1. AlHMe2 adsorbed on Si(100)-(2×1), with one Cl on each dimer atom, coverage 0.85 × 10¹⁴ cm⁻², molecular state: HSE06-D3//r2SCAN+rVV10 (remark: not checked against measurements; counts from the monomer, though the vapour can be largely dimers; at best metastable, as a reacted form is lower in r2SCAN+rVV10) adsorption energy, defined as E(adsorbate/surface) − E(surface) − E(free adsorbate) -0.49 eV
2. GaN(0001), with OH on three in four of the top Ga atoms and H2O on the rest, reaction O-H* + SiMe3(NMe2) → O-SiMe3* + HNMe2 (first ligand exchange), 1.05 nm² surface cell: r2SCAN+rVV10 (remark: not checked against measurements; the polar slab has an unscreened field) reactant adsorption energy (negative if bound) -0.66 eV, ΔE_rxn from the separated reactants to the separated products -0.62 eV, pre-desorption reaction energy, from separated reactants to adsorbed products -0.96 eV, product desorption energy 0.34 eV
3. clean AlN(10-10), etch step *NH2 + *NH → *N + NH3(g) (NH3 forming from NH2 and a neighbouring NH; once the site has reacted with 3 HCl), 0.93 nm² surface cell: r2SCAN+rVV10 (remark: not checked against measurements; the initial surface may have a lower form) E_a 3.17 eV, reverse activation barrier relative to the adsorbed products 0.33 eV
4. amorphous Al2O3 with 7.2 OH per nm², reaction O-H* + Mo(PhEt)2 → O-Mo(PhEt)(PhEt·H)* (Mo(PhEt)2 = bis(ethylbenzene)molybdenum) at a full inhibitor layer of butylphosphonic acid (bound by BuPO3H2 + OH* → PC4H10O3* + H2O; 5.4 per nm²), 1.11 nm² cell, gas at 10 Pa: transition-state theory on HSE06-D3(BJ)//r2SCAN+rVV10 (remark: not checked against measurements; a surface atom is drawn up, over an unknown barrier; crowded by its periodic images; from a constrained structure, not a true saddle; one patch of a glass that a learned potential made; the reference layer relaxed to a lower form; the slab has a lower form; with estimated vibrations) log k (base 10, k in s⁻¹) for the surface reaction from the adsorbed state at 250 °C -143.8
5. CH2CH(CH2)O + O → CH2CH(CH)O + OH reaction with all species adsorbed on Mo(321): RPBE//rev-vdW-DF2 activation energy relative to the separately adsorbed reactants 2.17 eV
6. reaction Ni(acac)* → Ni(CH3C(O)CC(CH3)O)* + H* on Al/Ni-terminated NiAl(110), acac: acetylacetonate: rev-vdW-DF2 (remark: this method puts whole depositions too far uphill) reaction energy E_rxn, non-interacting separate adsorbates -0.02 eV
7. gas-phase reaction Ga(CH2Ph)Cl2 → GaCl2 + CH2Ph: ωB97M(2)//PBE0-D3(BJ) (remark: not checked against measurements) bond dissociation enthalpy, ΔH_298 266.7 kJ/mol
8. unsupported (001) nanosheet comprising 6 cationic layers of orthorhombic Pca21-ZrO2, polar axis c, with 2 × (O added as a peroxide) on each face per 27 Å² cell, faces named by its polarization as cut: r2SCAN on r2SCAN+rVV10 geometries (remark: not checked against measurements) bulk energy difference ΔE, parent phase minus monoclinic (P21/c) phase 50.0 meV per cation
9. H2 adsorbed on Si/Ti-terminated C54-TiSi2(131) (axes a < b < c): r2SCAN+rVV10//rev-vdW-DF2 (remark: the same calculation in rev-vdW-DF2 missed its lab check) energy of adsorption (negative = exothermic) -0.43 eV
10. bare NiSi(010), in the setting Pnma, whose b is the shortest axis, C atom (bonded to 3 H and N) of intact adsorbed HNEtMe, coverage 0.89 per nm²: r2SCAN ΔSCF on r2SCAN+rVV10 geometries (remark: its lab check passed, but had no case like this; the thin slab distorts; the surface is metastable, as it has a lower form) binding energy E_b of the carbon 1s level with respect to the Fermi energy after calibration to one experimental line 286.43 eV
11. three-coordinated Si dangling-bond site (all three neighbours O) near the interface of SiO2 on a Si(001) substrate, interface model 2, 2.6 Å into the amorphous SiO2 from interface 1, total charge 0, reaction: Si-H + HF → Si-F + H2: DFT-HSE06 (remark: one path at one site in one model; not checked against measurements) relative energy of the initial configuration (zero: neutral passivated defect alone + gaseous HF) -0.14 eV, transition-state energy relative to the isolated neutral passivated site and gas-phase HF 1.51 eV, E_final − [E(isolated neutral passivated site) + E(HF, gas)] -1.24 eV, reaction energy at infinite separation of reactants and products -1.30 eV
12. clean (110) face of SnO2 in the rutile structure, surface O atom (bonded to 3 Sn, and to Hf of the adsorbate; 1.3 Å below the adsorbate-free surface's top heavy atom) beside the adsorbed product of the step HfCl4 → HfCl3* + Cl*, areal coverage of 0.78 per square nanometer: r2SCAN ΔSCF on r2SCAN+rVV10 geometries (remark: its lab check passed, but had no case like this; the product may have lower forms) oxygen 1s ionisation energy referred to the adsorbate-free surface's vacuum level after calibration against a single measured line 537.43 eV, O 1s CLS relative to the substrate component 0.49 eV, O 1s initial-state shift vs. the substrate line 0.59 eV, O 1s final-state shift vs. the substrate line -0.10 eV
13. fragmentation [BBr]⁺ → [B]⁺ + Br (gas phase): ωB97M-V//ωB97X-D3(BJ) (remark: not checked against measurements) 0 K dissociation energy 2.93 eV
14. amorphous In-Ga-Zn oxide (In:Ga:Zn = 4:2:3), In atom (bonded to 5 O; 2.55 Å from the defect) at interstitial H (charge -1; as a hydroxyl; nearest metals In at 2.6 Å, In at 2.7 Å, In at 2.8 Å, In at 2.8 Å and Zn at 3.1 Å): DFT-r2SCAN (remark: such values missed their lab check, which had only other elements; a learned potential made the glass; it may ionize in a larger cell; metals trap two of the electrons, and in HSE06 such forms are almost never as stable as charge +1; includes a lasting rearrangement of the glass) ¹¹⁵In quadrupolar coupling constant C_Q 363 MHz, EFG asymmetry parameter η 0.31
15. initially bare Pt(111), after adsorbing 5.0 H per nm², reaction H(g) → H(surface), 0.80 nm² cell: r2SCAN+rVV10 (remark: this method missed its lab check; r2SCAN+rVV10's magnetism here may be an artefact) ΔE_r averaged over coverage from 0 to this value -2.90 eV
16. ferroelectric Pca2_1 Hf0.5Zr0.5O2(001) film sandwiched between Zr-terminated ZrB2(0001) electrodes under short-circuit conditions, 8 cation planes in the ordered alloy film, lattice mismatch taken up by straining the AlB2-type ZrB2, sharp-interface monodomain model, polarization relative to the cubic fluorite parent: r2SCAN+rVV10 (remark: the same calculation in HSE06 missed its lab check; the film became distorted at an interface) n-type Schottky barrier with polarisation pointing away from the interface 0.89 eV, φ_Bn at the interface where P points from the film into the electrode 0.48 eV, φ_Bp at the interface where P points from the electrode into the film 3.70 eV, p-type Schottky barrier with polarisation pointing towards the interface 4.12 eV